Compound  Space group  Method  Result
La3YC8  Immm  vdW-DF2  average DOS within approximately ±0.4 eV of the Fermi level 0.344 states/eV per atom
monoclinic SrCa3Se8  P2  DFT-PBEsol  vL (polycrystal) 3.970 km/s; S-wave velocity of the polycrystalline material 2.104 km/s; Debye temperature from elastic constants 237.5 K